[DFT (LDA)] Ca3Mg2Ag (space group C2/m), neutral Ag-on-Mg antisite (next to 4 Ag, 8 Ca and 2 Mg), 36-atom cell: DOS within ~0.4 eV of EF = 0.759 states/eV per atom
[TASK] Al5 As1 N1 P3 (space group Imm2): calculated bandgap = 2.1 eV